Calculated properties

Crystal	Space group	System	Functional	Remark	Change in relaxed cleavage energy per germanium atom (energy of segregation from the crystal to the cleaved surface, negative means embrittlement) [eV]	Relative shift of the relaxed separation work from the pure-crystal value [%]
cubic copper	Fm-3m, cubic	(100) cleavage through a layer of substitutional Ge on Cu sites, germanium sheet concentration 3.92/nm², equivalent to 1 in every 4 primitive planar cells, neutral supercell, split at an interlayer distance of 1.79 Å	DFT (r2SCAN)	this method missed its lab check	-0.77	-13.8